Pt10SnPb (Pmmm); PET-MAD-S 1.6 (machine-learned potential); volume per atom 16.3 Å3/atom
AsBiK4Na2 (P-6m2, #187); HSE06 hybrid DFT; computed bandgap 0.44 eV
Al2CoMnPt2Ti2 (C222, #21), P-4m2-ordered; PET-OMat-S (machine-learned potential); volume per atom 13.9 Å3/atom
Cd2Mg3Te6Zn (P3m1, #156); MGGAC; computed min. direct gap 2.342 eV
AgAu2Cu2Sn2 (C2/m, #12); DFT (PBEsol); formation energy -0.02 eV per atom
Br4Cs2I2Nb (I4/mmm, #139); SevenNet-l3i5 (machine-learned potential); formation energy -1.34 eV per atom
Ni5Sn (C2/m, #12), AFM, alternating (010) planes; BEEF-vdW (remark: doubtful: it includes the strain energy of another functional's geometry); E − E(FM start) 3.98 meV per Ni atom
TeV2 (C2/m, #12); PET-OMat-S (machine-learned potential); lowest q = 0 optical phonon frequency ν_opt (minus sign if imaginary) 60.78 cm^-1
AgCdCsSe2 (I-4m2, #119); mTASK; conduction-band effective mass 0.32 m0
Mn2Ga2Si (P-3m1), -2% biaxial strain in the (0001) plane; DFT-LDA; strain energy 14.15 meV/atom; average of the two in-plane principal stresses (tension taken as positive) -8.193 GPa
krypton difluoride (KrF2) (P4_2/mnm, #136), under 4 GPa; HSE06+D3(BJ); computed min. direct gap 5.289 eV; enthalpy difference with respect to the I4/mmm structure 31.68 meV/atom
B2CoO6Sr2 (C2/m, #12), (001) biaxial strain, ε = +3%; DFT (PBEsol); electronic DOS in a window of about ±0.4 eV centered on the Fermi energy 0.306 states/eV per atom; spin polarisation of the electronic states near the Fermi level -97.75 %; largest on-site spin moment 2.586 μ_B; strain energy 16.27 meV/atom; average of the two in-plane principal stresses (tension taken as positive) 6.725 GPa
C2NbZr2 (Immm, #71); GAM; electronic DOS in a window of about ±0.2 eV centered on the Fermi energy 0.507 states/eV per atom
HfPt4Sb4Zr2 (I-42m, #121); r2SCAN meta-GGA; conduction-band effective mass 0.29 m0
AlGa5P2Sb4 (C2, #5), (001) biaxial strain, ε = -0.8%; HSE06 hybrid DFT; computed bandgap 1.30 eV
Al6BP8Sc (P3m1, #156); DFT (PBEsol); hole conductivity effective mass (directional harmonic mean) 0.439 m0